At the HSE06 level, Al_S defect in a free-standing 2H-WS<sub>2</sub> monolayer (remark: such values missed their lab check) shows a trap level E<sub>t</sub> − E<sub>v</sub> (-/2-) of 2.69 eV, a trap depth E<sub>c</sub> − E<sub>t</sub> (-/2-) of -0.33 eV and a charge-state transition energy E(-1/-2) on the absolute vacuum scale of -3.43 eV. At the LAK on r2SCAN geometries level, an O atom (neighbours Zn at 1.92 Å (which has 4 O), Zn at 1.94 Å (3 O), Zn at 2.05 Å (4 O), In at 2.14 Å (6 O); 2.52 Å from the defect) at an O vacancy (charge 0; the missing O was bonded to 2 In and 2 Zn; nearest metals Zn at 1.7 Å, In at 1.8 Å, In at 2.1 Å, Zn at 2.9 Å and Zn at 3.5 Å) in a-In-Zn-O (cation ratio In:Zn = 1:2) (remark: such values missed their lab check; a learned potential made the glass; it may ionize in a larger cell) shows a C_Q(¹⁷O) of -2.04 MHz and an EFG asymmetry parameter η of 0.79.